DFT results

With PBEsol+DMFT, we obtain for CrN [P6_3mc] (same cell size and shape as MoN) a maximum PM-phase persistent d-shell moment of 1.345 μ_B, a largest instantaneous d-electron local moment of 2.298 μ_B and a quasiparticle mass enhancement factor m*/m_b of 2.057. Calculations on FeB [Cmcm] with PBEsol+DMFT yield a maximum PM-phase persistent d-shell moment of 0.981 μ_B, a largest instantaneous d-electron local moment of 1.925 μ_B and a quasiparticle mass enhancement factor m*/m_b of 2.733.